triclinic iodine(III) chloride [P-1, no. 2] by TASK => computed energy gap 2.5 eV
MgNi2Al [P4/mmm] by r2SCAN => density 5.499 g/cm^3, mean NN distance 2.504 angstrom, unit-cell edge length a 2.860 angstrom, c 6.226 angstrom, average distance from the Ni site to its 13 nearest neighbors 2.666 angstrom
Mg2Hg2STe3 [Pmm2] by rVV10+SOC (remark: without LO-TO splitting) => maximum zone-center phonon frequency (no LO-TO splitting) 334 cm⁻¹
tetragonal CaNbNO2 [P4mm, no. 99] by LDA => directionally averaged hole effective mass (harmonic mean) 0.581 m_0, Hill-averaged shear modulus GH 50.71 GPa, E_Hill 132.5 GPa, elastic constant C11 275.8 GPa, elastic constant C12 70.75 GPa
hexagonal Ca2PtAuP2 [P-6m2, no. 187], biaxial ε∥ = +1.5%, (001) plane by r2SCAN => strain perpendicular to the (001) plane -1.203 %
rhombohedral Zr2Co3Al [R-3m, no. 166] by PBEsol => computed energy gap 0.0 eV
Mo8Pd [I4/mmm] by EAM (force field) => elastic constant C44 108.5 GPa, Hill-averaged Poisson ratio 0.297, longitudinal sound velocity vl (polycrystalline) 6.162 km s⁻¹, S-wave velocity of the polycrystalline material 3.310 km s⁻¹, Debye temperature from elastic constants 439.2 K
rhombohedral Cd5S2Se3 [R-3m, no. 166] by SevenNet-0 (machine-learned potential) => cell volume per atom 23 Å3/atom